DFT results

isolated Cr adatom at a close-packed step edge of Cu(100) | r2SCAN+rVV10 | nearest-neighbour distance to Cu at the foot of the step: 2.57 angstrom | QTAIM charge at the foot of the step: 0.57 e | unsigned Hirshfeld atomic spin moment at the foot of the step: 4.37 μ_B